Task: estimate the HSE06-D3(BJ)//r²SCAN+rVV10 result for the reaction [C6H6N]* + HfCl4 → Cl* + [C6H6N]HfCl3 at a full inhibitor layer of aniline (bound by aniline + OH* → C6H6N* + H2O; 4.6 per nm²), less one molecule per cell, on hydroxylated monoclinic HfO2(-111) surface with 2.3 terminal and 2.3 bridging OH groups per nm² (1.31 nm² supercell) (remark: not checked against measurements).
Answer: ΔEr for forming the adsorbed products from the non-interacting reactants -1.03 eV and reaction energy including product desorption, relative to the separated reactants 0.40 eV